## fluorinated beta-Ga2O3(010), 11.6 F/nm², reaction Ga* + F* + C2H6(g) → Ga(C2H5)* + HF(g) at a top Ga atom (originally bonded to 3 F and 2 O), 1.37 nm² cell
RPBE//r2SCAN+rVV10 results
remark: not checked against measurements; the surface is metastable, as it has a lower form
reaction energy of ligand uptake: 0.69 eV

## amorphous AlF3, reaction Al* + F* + CH4(g) → Al(CH3)* + HF(g) at a top Al atom (originally bonded to 5 F), 1.39 nm² cell
ωB97M-V//r2SCAN+rVV10 results
remark: not checked against measurements; one site of one small amorphous model
reaction energy of ligand uptake: 1.86 eV

## (01-12) InF3 surface, reaction In(CO)* + CO(g) → In(CO)2* at a top In atom (originally bonded to 6 F), 1.17 nm² cell
ωB97M-V//r2SCAN+rVV10 results
remark: not checked against measurements; a state may be metastable
reaction energy of ligand uptake: 1.05 eV

## fluorinated α-Al2O3(0001), with 10.2 F per nm², reaction Al(acac)* + F* + Sn(acac)2(g) → Al(acac)2* + SnF(acac)(g) at a top Al atom (originally bonded to 3 F and 3 O), in a rebuilt form of the surface, 1.37 nm² cell
ωB97M-V//r2SCAN+rVV10 results
remark: not checked against measurements; crowded by its periodic images; the starting site has a lower form; the surface has many rebuilt forms, and lower ones may exist
reaction energy of ligand uptake: -0.86 eV

## (100) surface of β-ZrF4 with one ZrF4 unit added, reaction Zr(acac)* + F* + Sn(acac)2(g) → Zr(acac)2* + SnF(acac)(g) at the added Zr atom (originally bonded to 6 F), 1.54 nm² cell
rev-vdW-DF2//r2SCAN+rVV10 results
remark: not checked against measurements
reaction energy of ligand uptake: -0.73 eV

## (01-12) GaF3 at the fivefold site, reaction Ga(OCH3)2* + F* + Si(CH3)3(OCH3)(g) → Ga(OCH3)3* + SiF(CH3)3(g) at a top Ga atom (originally bonded to 5 F), 2.01 nm² cell
r2SCAN+rVV10 results
remark: not checked against measurements; a state may be metastable
reaction energy of ligand uptake: 0.01 eV

## (10-14) NiCl2 surface, reaction Ni(py)* + pyridine(g) → Ni(py)2* (py = pyridine) at a top Ni atom (originally bonded to 5 Cl), 1.44 nm² cell
RPBE//r2SCAN+rVV10 results
remark: not checked against measurements; its electronic state is in doubt
reaction energy of ligand uptake: 0.54 eV

## HfF4(100) + 1 HfF4 unit, reaction Hf* + F* + SiI4(g) → HfI* + SiFI3(g) at the added Hf atom (originally bonded to 6 F), 1.52 nm² cell
HSE06-D3(BJ)//r2SCAN+rVV10 results
remark: not checked against measurements
reaction energy of ligand uptake: -0.25 eV

## HfO2(-111) (monoclinic, fluorinated surface, 18.3 F/nm²), reaction Hf* + PMe3(g) → Hf(PMe3)* at a top Hf atom (originally bonded to already come out onto the surface, 6.3 Å from its site, and has 6 F), in a rebuilt form of the surface, 1.31 nm² cell
ωB97M-V//r2SCAN+rVV10 results
remark: not checked against measurements; a state may be metastable; the surface has many rebuilt forms, and lower ones may exist; the surface is metastable, as it has a lower form
reaction energy of ligand uptake: -1.72 eV

## HfO2(-111) (monoclinic, fluorinated surface, 18.3 F/nm²), reaction Hf(NMe2)* + F* + HNMe2(g) → Hf(NMe2)2* + HF(g) at a top Hf atom (originally bonded to already come out onto the surface, 6.3 Å from its site, and has 6 F), in a rebuilt form of the surface, 1.31 nm² cell
rev-vdW-DF2//r2SCAN+rVV10 results
remark: not checked against measurements; the surface has many rebuilt forms, and lower ones may exist; the surface is metastable, as it has a lower form
reaction energy of ligand uptake: 1.15 eV

## AlOF in amorphous form, reaction Al* + F* + Al(CH3)3(g) → Al(CH3)* + AlF(CH3)2(g) at a top Al atom (originally bonded to 4 F and 2 O), in a rebuilt form of the surface, 1.39 nm² cell
RPBE//r2SCAN+rVV10 results
remark: not checked against measurements; one site of one small amorphous model
reaction energy of ligand uptake: 0.23 eV

## bare Cr2O3(01-12), reaction Cr(acac)2* + Hacac(g) → Cr(acac)3* + H* (on O) at a top Cr atom (originally bonded to 5 O), 1.32 nm² cell
HSE06-D3(BJ)//r2SCAN+rVV10 results
remark: not checked against measurements; a state may be metastable; crowded by its periodic images
reaction energy of ligand uptake: -1.19 eV

## β-ZrF4 (-111) surface, reaction Zr(acac)3* + F* + Sn(acac)2(g) → Zr(acac)4* + SnF(acac)(g) at a top Zr atom (originally bonded to 6 F), 1.80 nm² cell
RPBE//r2SCAN+rVV10 results
remark: not checked against measurements; a state may be metastable
reaction energy of ligand uptake: 1.70 eV

## (100) ScF3 at the fivefold site, reaction Sc(acac)2* + F* + Hacac(g) → Sc(acac)3* + HF(g) at a top Sc atom (originally bonded to 5 F), 1.62 nm² cell
HSE06-D3(BJ)//r2SCAN+rVV10 results
remark: not checked against measurements; a state may be metastable; crowded by its periodic images; includes a rearrangement of the surface
reaction energy of ligand uptake: 1.87 eV

## fluorine-passivated wurtzite ZnO(10-10) with 11.9 fluorine atoms per nm², reaction Zn* + F* + SiI4(g) → ZnI* + SiFI3(g) at a top Zn atom (originally bonded to 4 F and 1 O), 1.34 nm² cell
HSE06-D3(BJ)//r2SCAN+rVV10 results
remark: not checked against measurements; the surface is metastable, as it has a lower form
reaction energy of ligand uptake: -1.49 eV

## amorphous SiO2 with 4.1 F per nm², reaction Si* + F* + Hacac(g) → Si(acac)* + HF(g) at a top Si atom (originally bonded to 3 O and 1 F), 1.45 nm² cell
RPBE//r2SCAN+rVV10 results
remark: not checked against measurements; a state may be metastable; one patch of a glass that a learned potential made
reaction energy of ligand uptake: 1.43 eV